Calculated properties

With MACE-MPA-0 (machine-learned potential), we obtain for Mo₂GeSi₃ in Cm, No. 8 a lowest optical phonon at the zone centre (negative if imaginary) of 171.3 cm⁻¹.